DFT results

DFT (r2SCAN) predicts that Zr4O5N2 (I4cm) has a Zr–N nearest-neighbor distance of 2.12 Å and a Zr–O nearest-neighbor distance of 2.14 Å.